First-principles data

## Y8FeGa2(110) surface (C2/m, monoclinic), 9.5 Å film
LDA results
electron work function: 3.32 eV

## Y4ZnAl3 (P4/mmm), (110) surface, 12.4 Å film
HSE results
near-Fermi-level density of states (DOS, window half-width ≈ 0.2 eV): 0.447 states/eV per atom

## Al4PAs2Sb (Amm2, orthorhombic)
r²SCAN results
lattice constant a: 4.065 angstrom
lattice parameter b: 8.145 angstrom
c lattice constant: 11.51 angstrom

## PuAl4 (Imma), (100) surface, 4.4 Å film
r2SCAN+SOC results
remark: not the ground state
electron work function: 3.67 eV

## MnRh2Sb (I4/mmm)
BLYP results
remark: doubtful: it includes the strain energy of another functional's geometry
ΔEf: -0.13 eV per atom

## Y6CoCu5 (C2/m, monoclinic), Ni on the Cu site (site 2 of 3), 1 in 10
BEEF-vdW results
substitution energy E_sub: -0.28 eV

## NiRu7 (P-6m2, hexagonal)
MACE-MPA-0 (machine-learned potential) results
arithmetic mean of the Voigt and Reuss shear moduli: 173.9 GPa
modulus of elasticity (Hill average): 442.4 GPa
maximum zone-centre vibrational frequency of the computational cell: 206.7 cm^-1
ΔE_mix vs. P63/mmc Ru and P63/mmc Ni: 53.51 meV atom⁻¹
Poisson's ratio (Hill): 0.272
polycrystalline longitudinal elastic wave velocity vl: 6.872 km s⁻¹

## MgLa2Zn (Fm-3m), (110) surface, 13.4 Å film
SCAN+rVV10 results
electron work function: 3.40 eV

## Ta2WCo9 (P4/mmm, tetragonal), neutral Ta monovacancy, 48-atom cell
GGA-PBEsol results
near-Fermi-level density of states (DOS, window half-width ≈ 0.4 eV): 1.151 states/eV per atom
spin polarization near EF: -4.79 %
net spin magnetization integrated over the cell: 2.366 μB
max. atomic spin moment ms: 0.328 μB

## Zr2SSe3 (Pmn21)
PET-MAD-S 1.6+D3(BJ) (machine-learned potential) results
arithmetic mean of the Voigt and Reuss shear moduli: 20.53 GPa
modulus of elasticity (Hill average): 51.71 GPa
Poisson's ratio (Hill): 0.259

## RhCo3(0001) surface (P63/mmc, hexagonal), 6.1 Å film
HSE03 results
remark: doubtful: the cells may be in different spin or electronic states, so their differences needn't come from the stated change
electron work function: 4.52 eV

## RbNaPb2As2(11-20) surface (P3m1, trigonal), 10.7 Å film
HSE results
mean NN distance: 2.895 angstrom
film thickness measured between the outermost atomic centers: 9.939 angstrom
shortest interatomic distance d_min: 2.648 angstrom